Computed values

Formula  Space group  Functional  Wavelength of the reflectance dip [nm]  Reflectance at the dip minimum [%]
TiNiC  P-62m  r²SCAN  570  41